Simulation summary

Crystal; Symmetry; Case; Theory; Remark; Result
3C-CSi; F-43m, no. 216; Co incorporated on the C sublattice, charge +2, 1 unpaired electron, Co relaxed off the site, like an interstitial beside a vacancy, no free-carrier scattering; r2SCAN + T-matrix and Boltzmann transport; "this method missed its lab check on dopants that give free carriers; the defect's scattering is probably a little low; leaves out scattering by the defect's spin or reorientation; may not be converged in the phonon mesh; rough, as it's largely extrapolated to long waves; rough, as a distortion around the defect is nearly unstable"; phonon thermal conductivity at 300 K and a defect density of 1 × 10²¹ cm⁻³ 41.6 W m⁻¹ K⁻¹
reaction Cu(dmap)* → Cu(CH3N(CH2)CH2CH(CH3)O)* + H* on Al/Cu-terminated θ-CuAl2(101); -; dmap: 1-dimethylamino-2-propoxide; RPBE//rev-vdW-DF2; -; reaction barrier measured from the adsorbed reactant 1.73 eV
hexagonal La2O3; -; Y-Zr pair (Y_La–Zr_La), charge 0, spin 1/2, about Cs symmetry, nucleus: Y with 6 O at 2.25 to 2.41 Å, part of the defect, 3.95 Å from the atom with the most spin; HSE06; "this charge is never the stable one; the isotropic part lacks core polarization"; "smallest-magnitude principal component of A(⁸⁹Y) -5.96 MHz; ⁸⁹Y principal hyperfine coupling constant (intermediate in magnitude) -6.07 MHz; largest-magnitude principal value of the ⁸⁹Y hyperfine tensor -6.74 MHz"
bare α-Al2O3(0001); -; F atom (bonded to S, and to Al of the surface) of intact adsorbed SF4, coverage 0.73 per nm²; HSE06 ΔSCF on r2SCAN+rVV10 geometries; "its lab check passed, but had no case like this; partly dissociated, with a bond stretched by over 18%; at best metastable, as a reacted form is lower; less sure, as electrons probably drifted into a level that the hole pulls down"; binding energy Eb of the fluorine 1s level with respect to the vacuum level of the surface without adsorbates (calibrated to one measured line) 692.79 eV
β-Si3N4(10-10) with surface group densities of 4.5 nm⁻² for NH2 and 4.5 nm⁻² for NH; -; etch step (*N)3SiF + HF(g) + H2O(g) → (*N)2SiF2 + *NH + H2O(g) (HF breaking the Si-N back bond, with H2O as the proton's relay), 1.32 nm² cell; HSE06-D3(BJ)//r2SCAN+rVV10; -; "calculated pre-reaction bandgap of the thin slab with surface states 4.86 eV; E_HOMO (slab, before reaction, vs. vacuum) -5.67 eV; lowest unoccupied level of the slab relative to the vacuum level before reaction -0.81 eV; calculated band gap Eg of the thin slab after reaction (surface states included, any gas-phase product removed) 4.78 eV; slab HOMO energy vs. vacuum after reaction, with any gas-phase product removed -5.60 eV; vacuum-referenced energy of the slab's lowest unoccupied state after reaction and desorption of any volatile product -0.81 eV"
GB diffusion of Re in the Σ5 (310)[001] symmetric tilt GB of fcc Ir; -; -; PBEsol; "the same calculation in r2SCAN missed its lab check; may depend on the cell's width"; activation energy Q for diffusion parallel to [1-30], incl. any defect formation 2.84 eV
the aqueous oxidation of the Si-Si bond of SiH2-SiH2 in the ring SiH2(SiH2)5 (a cluster model of amorphous silicon) by H2O2; -; 3 further explicit waters, etchant at 1 mol/L, multistep oxidation; PBE0-D3(BJ)/SMD//B3LYP-D4; "this method missed its lab check; in ωB97M-V/SMD it lies below a neighboring minimum, so is no barrier from that side"; ΔG(separated reactants → TS1) for Si-O formation with 2 H transfers at 25 °C 97.2 kJ mol⁻¹
amorphous indium zinc oxide with an atomic In:Zn ratio of 1:2; -; "O atom (neighbours In at 2.10 Å (which has 4 O), Zn at 2.10 Å (4 O), In at 2.14 Å (5 O), In at 2.59 Å (5 O); 2.38 Å from the defect) at an O vacancy with one H 2.4 Å away (charge 0; as H on metal; the missing O was bonded to 2 In and 1 Zn; the metals nearest to the vacant site are In at 1.8 Å, Zn at 1.8 Å, In at 2.4 Å, In at 3.1 Å and Zn at 3.7 Å)"; r2SCAN; "a learned potential made the glass; this form is never the stable one in HSE06"; "s-orbital spin population in the atom's PAW sphere 0.005 electrons; l = 1 projected spin population in the atom's PAW augmentation sphere 0.044 electrons"